ScGe2SbTe5 (space group P3m1, no. 156), Hf(Sc) center, substitution level 1/4 by revPBE (remark: doubtful: it includes the strain energy of another functional's geometry) => ΔE_sub 1.36 eV
silicon disulfide, Se(S) center in a sheet, substitution level 1/24 by PET-MAD-S 1.6+D3(BJ) (machine-learned potential) => ΔE_sub 0.54 eV
ReMoS2Te2 (space group P3m1, no. 156), Bi(Te) center (next to 3 Re), substitution level 1/8 by rSCAN (remark: doubtful: it includes the strain energy of another functional's geometry) => ΔE_sub -0.22 eV
Ti2IrPtSi4 (space group Pm, no. 6), Mg(Ti) center (site 2 of 2), substitution level 1/8 by r2SCAN (remark: doubtful: it includes the strain energy of another functional's geometry) => ΔE_sub 1.71 eV